Simulation summary

SnGe3 (P63mc) (-1.5% uniaxial strain along [0001]) was studied in DFT-r2SCAN, where its N(E) within ~0.2 eV of EF equals 0.034 states/eV per atom, its strain energy Es equals 2.623 meV atom⁻¹ and its uniaxial tensile stress (negative in compression) equals -1.988 GPa. Within revTPSS, MnFe2Co (P-6m2) (remark: doubtful) is found to have a N(E) within ~0.2 eV of EF of 1.074 states/eV per atom, a Fermi velocity averaged over the Fermi surface of 2.949 10⁵ m/s, a spin polarisation in the vicinity of the Fermi level of -15.77 % and a highest spin magnetic moment among all atomic sites of 1.425 μ_B. Within DFT (LDA), HfNbW2Mo2 (Imm2) (at the lattice parameters of HfZrW2Mo2) is found to have a N(E) within ~0.2 eV of EF of 0.582 states/eV per atom. MoNbCN (R3m) (pressure: 9 GPa) was studied in DFT-PBE, where its N(E) within ~0.2 eV of EF equals 0.383 states/eV per atom and its Fermi velocity averaged over the Fermi surface equals 5.348 10⁵ m/s. Within WC, ScTaN2 (P6_3/mmc) (under +1.5% shear between [11-20] and [0001]) is found to have a N(E) within ~0.2 eV of EF of 0.017 states/eV per atom. Within DFT-PBE, Ca2RuNbO6 (P4/mmm) is found to have a N(E) within ~0.2 eV of EF of 0.243 states/eV per atom, a spin polarisation in the vicinity of the Fermi level of -48.52 % and a highest spin magnetic moment among all atomic sites of 0.866 μ_B. Within PW91, Sc2Ni2N3Cl3 (P-6m2) (remark: doubtful) is found to have a N(E) within ~0.2 eV of EF of 0.354 states/eV per atom and a spin polarisation in the vicinity of the Fermi level of 10.40 %. Ni2Ge (P6_3/mmc) (pressure: 6 GPa) was studied in LAK, where its N(E) within ~0.2 eV of EF equals 0.545 states/eV per atom.